Computed values

| crystal | case | functional | remark | result |
|---|---|---|---|---|
| the reaction cyclo[CH(SiCl2)CHCHCHCH]* → (Cp)* + SiCl2* on Si-terminated Mo3Si(110) | - | optB88-vdW//rev-vdW-DF2 | not checked against measurements | reaction energy for separately adsorbed reactants and products 0.41 eV |
| the reaction CH2CHC(O)CHCC* → CHCHC(O)CHCC* + H* on Rh(211) | - | RPBE//rev-vdW-DF2 | not checked against measurements | reaction energy for separately adsorbed reactants and products 0.13 eV |
| OSiO* dissociation to SiO* + O* on the IrAl(110) surface exposing both Al and Ir | - | r2SCAN+rVV10//rev-vdW-DF2 | not checked against measurements; a pose that displaces a surface atom is lower | reaction energy for separately adsorbed reactants and products 0.78 eV |
| bare amorphous InGaZnO4 | etch step *In + *OH + HBr(g) → *In-Br + H2O(g) (HBr turning OH into H2O, with its Br going to In; once the site has reacted with 1 HBr), 1.16 nm² cell | rev-vdW-DF2//r2SCAN+rVV10 | not checked against measurements; one patch of a glass that a learned potential made; other bonds change too; the reference surface relaxed to a lower form | energy of the separated products relative to the separated reactants -0.32 eV; E(adsorbed products) − E(separated reactants) -1.49 eV; desorption energy of the gaseous reaction product 1.18 eV |
| the reaction CH2C(O)O* + O* → CHC(O)O* + OH* on Ru(10-11) | - | RPBE//rev-vdW-DF2 | not checked against measurements | reaction energy for separately adsorbed reactants and products 0.51 eV |
| reaction TiH(N(CH3)2)2Cl* → Ti(N(CH3)2)2Cl* + H* on Al-terminated γ-TiAl(110) | - | RPBE//rev-vdW-DF2 | this method puts whole depositions too far uphill | reaction energy for separately adsorbed reactants and products -0.14 eV |
| loss of one Br atom from adsorbed MoBr₂ to the Mo(110) surface, leaving MoBr* and Br*, at a boron precoverage of 23.2 atoms per nm² | lateral cell area: 1.12 nm² | rev-vdW-DF2 | this method puts whole depositions too far uphill | reaction energy for separately adsorbed reactants and products -0.41 eV |
| surface step Ir(CH₂CHCH₂)₂* + H* → Ir(CH₂CHCH₂)* + CH₃CHCH₂* on the (211) face of iridium | - | RPBE//rev-vdW-DF2 | this method puts whole depositions too far uphill | reaction energy for separately adsorbed reactants and products -0.25 eV |
| SiOCH, modeled as methylated amorphous SiO₂ with 2.8 Si-CH₃ and 1.4 OH per nm² | reaction APTES → C9H22NO3Si* + H* (by N-H scission, opening one of the surface's Si-O bonds; APTES = (3-aminopropyl)triethoxysilane), slab cell with a surface area of 1.45 nm² | r2SCAN+rVV10 | not checked against measurements; one patch of a glass that a learned potential made; the slab may have a lower form | reaction energy before product desorption, relative to the separated reactants -0.90 eV |
| Al(CH₃CH(CH₂)CH₃)2Cl* decomposition to Al(CH₃CH(CH₂)CH₃)2* + Cl* on the Al termination of Al₃Ta(110) | - | r2SCAN+rVV10//rev-vdW-DF2 | this method puts whole depositions too far uphill; a pose with a barely broken bond is lower | reaction energy for separately adsorbed reactants and products 0.46 eV |
| amorphous Si₃N₄ surface with 4.3 NH₂ nm⁻² and 4.3 NH nm⁻² | reaction Mo(cht)(CO)3 → Mo(cht)(CO)2* + CO (Mo(cht)(CO)3 = tricarbonyl(cycloheptatriene)molybdenum) at a full inhibitor layer of butanal (bound by butanal → C4H8O*; 0.9 per nm²), slab cell with a surface area of 1.16 nm² | HSE06-D3(BJ)//r2SCAN+rVV10 | not checked against measurements; its edge-sharing tetrahedra may be unusually reactive; one patch of a glass that a learned potential made; the slab has a lower form | reaction energy before product desorption, relative to the separated reactants -0.23 eV; reaction energy to the fully separated products, referenced to the separated reactants 0.03 eV |
| the reaction CH3CH* → CH3* + CH* on W(110) | - | rev-vdW-DF2 | not checked against measurements | reaction energy for separately adsorbed reactants and products -1.00 eV |
| decomposition of Al(CH₃CH(CH₂)CH₃)2Cl* to Al(CH₃CH(CH₂)CH₃)Cl* and CH₃CH(CH₂)CH₃* on the Al/Rh-terminated (110) surface of RhAl | - | RPBE//rev-vdW-DF2 | this method puts whole depositions too far uphill; an adsorbate has partly split | reaction energy for separately adsorbed reactants and products -0.39 eV |
| Si₀.₅Ge₀.₅(100) 2×1 with a single Cl bonded to each dimer atom | etch step (*Ge)GeCl3 → *GeCl + GeCl2(g) (GeCl2 leaving; once the site has reacted with 2 Cl2), Ge site, starting bond distances to Cl/Cl/Cl/Ge = 2.17/2.17/2.18/2.57 Å, 1.22 nm² cell | HSE06-D3(BJ)//r2SCAN+rVV10 | not checked against measurements; includes the strain of a crowded layer; one random arrangement of the alloy | reaction energy to the adsorbed products, before desorption -0.18 eV |
| the reaction H2* → 2 H* on Si-terminated ZrSi2(021) (axes c < a < b) | - | rev-vdW-DF2 | not checked against measurements | reaction energy for separately adsorbed reactants and products -0.97 eV |
| the reaction SiCl2F2* → SiCl2F* + F* on Si-terminated CoSi2(111) | - | RPBE//rev-vdW-DF2 | not checked against measurements | reaction energy for separately adsorbed reactants and products -0.15 eV |